Computed values

Within rev-vdW-DF2//r2SCAN+rVV10, ZrCl4 adsorbed on a full inhibitor layer of (dimethylamino)trimethylsilane (bound by SiMe3(NMe2) → SiC5H14N* + ½ H2; 2.0 per nm²), less one molecule per cell, on clean tungsten (110) surface (supercell area of 1.48 nm²) (remark: not checked against measurements) is found to have a molecular adsorption energy (negative if bound) of -3.55 eV. MoO2Cl2 adsorbed on a full inhibitor layer of butanethiol (bound by BuSH + OH* → C4H9S* + H2O; 3.1 per nm²), less one molecule per cell, on a-Ta2O5 slab with 4.7 surface OH per nm² (supercell area of 1.27 nm²) was studied in optB88-vdW//r2SCAN+rVV10 (remark: not checked against measurements; one patch of a glass that a learned potential made; the slab has a lower form), where its molecular adsorption energy (negative if bound) equals -0.99 eV. Within r2SCAN+rVV10, bis(cyclopentadienyl)dihydridomolybdenum adsorbed on amorphous MoO3 with 4.1 OH per nm² (a model of molybdenum's native oxide) (1.46 nm² cell) (remark: not checked against measurements; one patch of a glass that a learned potential made) is found to have a molecular adsorption energy (negative if bound) of -2.12 eV. Tetrakis(dimethylamido)hafnium adsorbed on a full inhibitor layer of aniline (bound by aniline → aniline*; 1.8 per nm²), less one molecule per cell, on clean platinum (111) surface (supercell area of 1.67 nm²) was studied in optB88-vdW//r2SCAN+rVV10 (remark: not checked against measurements), where its molecular adsorption energy (negative if bound) equals -2.17 eV. Bis(2,4-dimethylpentadienyl)ruthenium adsorbed on a full inhibitor layer of (dimethylamino)trimethylsilane (bound by SiMe3(NMe2) + H* → SiC3H9* + C2H7N; 0.7 per nm²) on methylated amorphous SiO2 (a model of SiOCH), with 2.8 Si-CH3 and 1.4 OH per nm² (1.45 nm² cell) was studied in HSE06-D3(BJ)//r2SCAN+rVV10 (remark: not checked against measurements; one patch of a glass that a learned potential made; the slab may have a lower form), where its molecular adsorption energy (negative if bound) equals -0.75 eV. HfI4 adsorbed on a full inhibitor layer of butanethiol (bound by BuSH → C4H9S* + ½ H2; 5.7 per nm²), less one molecule per cell, on clean ruthenium (0001) surface (supercell area of 1.57 nm²) was studied in rev-vdW-DF2//r2SCAN+rVV10 (remark: not checked against measurements; it binds more strongly between the inhibitors), where its molecular adsorption energy (negative if bound) equals -0.64 eV. Within r2SCAN+rVV10, tricarbonyl(trimethylenemethane)ruthenium adsorbed on a full inhibitor layer of pyrrole (bound by pyrrole → C4H4N* + ½ H2; 3.9 per nm²), less one molecule per cell, on pristine TiN(100) (supercell area of 1.78 nm²) (remark: not checked against measurements; the inhibitors move aside, over an unknown barrier) is found to have a molecular adsorption energy (negative if bound) of -1.18 eV. Within rev-vdW-DF2//r2SCAN+rVV10, (dimethylamino)trimethylsilane adsorbed on (0001)-oriented β-Si3N4 surface functionalized with chlorine at 6.0 atoms/nm² and NH at 6.0 groups/nm² (supercell area of 1.50 nm²) (remark: not checked against measurements) is found to have a molecular adsorption energy (negative if bound) of -0.39 eV. H2O adsorbed on a full inhibitor layer of butanethiol (bound by BuSH + OH* → C4H9S* + H2O; 2.7 per nm²) on amorphous TiO2 with 4.1 OH per nm² (1.46 nm² cell) was studied in HSE06-D3(BJ)//r2SCAN+rVV10 (remark: r2SCAN+rVV10 missed its lab check on layers' densities and losses; one patch of a glass that a learned potential made), where its molecular adsorption energy (negative if bound) equals -0.73 eV. Within ωB97M-V//r2SCAN+rVV10, (dimethylamino)trimethylsilane adsorbed on Ge(100)-2×1:H, with a single H on every dimer atom (supercell area of 1.28 nm²) (remark: not checked against measurements) is found to have a molecular adsorption energy (negative if bound) of -0.52 eV. Tricarbonyl(trimethylenemethane)ruthenium adsorbed on amorphous WO3 with 4.1 OH/nm² (model of the native oxide on W) (supercell area of 1.46 nm²) was studied in ωB97M-V//r2SCAN+rVV10 (remark: not checked against measurements; one patch of a glass that a learned potential made), where its molecular adsorption energy (negative if bound) equals -0.74 eV. Within rev-vdW-DF2//r2SCAN+rVV10, MoCl5 adsorbed on a full inhibitor layer of 1,2,4-triazole (bound by triazole → C2H3N3*; 2.6 per nm²) on clean molybdenum (110) surface (supercell area of 1.54 nm²) (remark: not checked against measurements) is found to have a molecular adsorption energy (negative if bound) of -2.11 eV. Within rev-vdW-DF2//r2SCAN+rVV10, RuO4 adsorbed on non-crystalline Al2O3 with an areal fluorine density of 7.2 atoms nm⁻² (supercell area of 1.11 nm²) (remark: not checked against measurements; one patch of a glass that a learned potential made; the slab has a lower form) is found to have a molecular adsorption energy (negative if bound) of -0.76 eV. MoOCl4 adsorbed on hydroxylated m-ZrO2(-111), bridging OH coverage 4.5 nm⁻² (supercell area of 1.33 nm²) was studied in rev-vdW-DF2//r2SCAN+rVV10 (remark: not checked against measurements; includes a rearrangement of the surface), where its molecular adsorption energy (negative if bound) equals -2.02 eV. HfI4 adsorbed on a full inhibitor layer of acetylacetone (enol) (bound by Hacac + OH* → C5H7O2* + H2O; 3.3 per nm²) on a-HfO2 slab with 6.7 surface OH per nm² (supercell area of 1.19 nm²) was studied in r2SCAN+rVV10 (remark: not checked against measurements; one patch of a glass that a learned potential made; the adsorbed precursor has a lower state, perhaps behind a barrier), where its molecular adsorption energy (negative if bound) equals -0.56 eV. Tricarbonyl(2,3-dimethylbutadiene)ruthenium adsorbed on a full inhibitor layer of acetylacetone (enol) (bound by Hacac → C5H7O2* + ½ H2; 2.7 per nm²), less one molecule per cell, on clean copper (111) surface (supercell area of 1.48 nm²) was studied in rev-vdW-DF2//r2SCAN+rVV10 (remark: not checked against measurements; the inhibitors move aside, over an unknown barrier), where its molecular adsorption energy (negative if bound) equals -0.81 eV. PCl3 adsorbed on Si(100)-2×1:Cl, with a single Cl on every dimer atom (supercell area of 1.18 nm²) was studied in ωB97M-V//r2SCAN+rVV10 (remark: not checked against measurements), where its molecular adsorption energy (negative if bound) equals -0.34 eV. Within HSE06-D3(BJ)//r2SCAN+rVV10, MoCl5 adsorbed on a full inhibitor layer of (dimethylamino)trimethylsilane (bound by SiMe3(NMe2) + H* → SiC3H9* + C2H7N; 2.8 per nm²) on Cu2O(100) surface bearing 5.6 bridging OH groups per nm², representing the native oxide of copper (supercell area of 1.43 nm²) (remark: not checked against measurements; its electronic state is in doubt; the adsorbed precursor is ionized, so this holds only at about one per cell) is found to have a molecular adsorption energy (negative if bound) of -0.79 eV. MoO2Cl2 adsorbed on a full inhibitor layer of acetylacetone (enol) (bound by Hacac → C5H7O2* + ½ H2; 2.7 per nm²) on clean cobalt (0001) surface (supercell area of 1.47 nm²) was studied in rev-vdW-DF2//r2SCAN+rVV10 (remark: not checked against measurements; the adsorbed precursor is ionized, so this holds only at about one per cell), where its molecular adsorption energy (negative if bound) equals -0.44 eV.